Simulation summary

* gold: HSE06+D3 c33 204 GPa, c44 51.0 GPa, c66 51.0 GPa; vs observed: C44 42 GPa (fcc)
* titanium nitride: PBE+D3 c33 648 GPa, c44 169 GPa, c66 169 GPa; vs observed: C44 163 GPa (cubic)